Calculated properties

## W6SiAs (Pm-3, no. 200)
r2SCAN meta-GGA results
resistivity ρ at 300 K: 24 μΩ-cm